According to PBEsol, trigonal K$_{3}$ClBr$_{2}$ in #164 (external pressure of 1 GPa) has a volume of 31.7 A^3/atom. According to PBEsol, monoclinic ordered InAs$_{0.5}$Sb$_{0.5}$ in #12 has a volume of 25.0 A^3/atom.